Simulation summary

With r2SCAN+rVV10, we obtain for Fm-3m Pt(110) on P21/c Pb2O3(100) a shortest distance across of 2.04 Å and an interface dipole of 0.957 eV. With r2SCAN+rVV10, we obtain for In4Sn3O12(01-1) grown on cubic ZrO2(111) a work of separation of 2.33 J/m², a shortest distance across of 2.05 Å and an interface dipole of -0.0419 eV. Calculations on Fm-3m TiN(100) on F-43m TiCoSb(100) with r2SCAN+rVV10 yield a shortest distance across of 1.84 Å and an interface dipole of -0.876 eV. With r2SCAN+rVV10, we obtain for Hf3Ge2(111) grown on AlN(10-10) a shortest distance across of 2.16 Å and an interface dipole of 0.628 eV. With r2SCAN+rVV10, we obtain for TiRe(100) grown on Ba2OTe(001) a shortest distance across of 2.93 Å and an interface dipole of 2.34 eV. Calculations on BaCd2P2 (space group P-3m1) with r2SCAN+rVV10 yield a shear modulus of 36 GPa and a Young's modulus of 89 GPa. With r²SCAN, we obtain for Ga4Ti3O12 (space group C2/m) an energy given off on taking up solid Cu of 0.00 eV per Cu atom and a mass that the first step takes up as Cu of 0.0 %. With r2SCAN+rVV10 with HSE06 band edges, we obtain for a Nd2O2Se(0001)/trigonal Pr2O3(0001) heterostructure (remark: 4f levels left out) a valence offset (film less substrate) of 1.83 eV and a conduction offset (film less substrate) of -0.382 eV.